First-principles data

Within PBE0@PBE, the (010) face of HgP4 [P21/c] (t_film = 15.6 Å) is found to have an ionization potential (IP) of 5.61 eV.
Within HSEsol, a freestanding sheet of BiSbSe3 [R3m] (1L nanosheet) (remark: doubtful) is found to have an ionization potential (IP) of 6.07 eV.
Within PBE, the (100) surface of MgZnO2 [C2/m] (19.3 Å film) is found to have an ionization potential (IP) of 5.15 eV.
A slab cut parallel to the (110) plane of AsTl (≈9-Å-thick layer) was studied in r²SCAN+D3(BJ), where its ionization potential (IP) equals 4.88 eV.
The (11-20) face of ordered In0.5Ga0.5As [P3m1] (t_film = 4.1 Å) was studied in HSE06, where its ionization potential (IP) equals 5.85 eV.
Within HSE06, the (010) surface of YSc2N3 [Immm] (4.7 Å film) is found to have an ionization potential (IP) of 3.68 eV.
The (010) face of HfO4Sn [Pnc2] (t_film = 9.8 Å) was studied in HSEsol, where its ionization potential (IP) equals 8.81 eV.
The (110) face of 3C-CSi (H-terminated 4.6 Å slab) was studied in PBE0@PBE, where its ionization potential (IP) equals 6.23 eV.
Within PBE+D3(BJ), a freestanding sheet of ordered Sb2Se1.5S1.5 [P2/m] (1L nanosheet) is found to have an ionization potential (IP) of 5.54 eV.
The (100) face of Hg3SeTe2 [I-4m2] (t_film = 4.5 Å) was studied in PBE, where its ionization potential (IP) equals 5.01 eV.
Within HSE06@PBE, the (10-10) face of wurtzite AsGa (t_film = 6.9 Å) is found to have an ionization potential (IP) of 5.31 eV. When AsGa (F-43m) is measured, the ionisation energy is 5.4 eV (clean surface prepared in UHV, approximate).
Within PBE, the (010) face of ordered Sc0.5Al0.5N [C2/m] (t_film = 4.5 Å) is found to have an ionization potential (IP) of 3.77 eV.
Within PBEsol, the (100) surface of TiSnO4 [Pmn21] (9.2 Å film) is found to have an ionization potential (IP) of 6.39 eV.
A sheet of SnSSe [C2/m] (2 layers) was studied in PBE+D3(BJ), where its ionization potential (IP) equals 6.07 eV.
Within PBE0@PBE, a freestanding sheet of PS3Sn [R-3] (2-layer) is found to have an ionization potential (IP) of 6.41 eV.
Within PBE+D3(BJ), a freestanding sheet of ordered In0.5Ga0.5Se [R3m] (3-layer) (remark: doubtful) is found to have an ionization potential (IP) of 5.13 eV.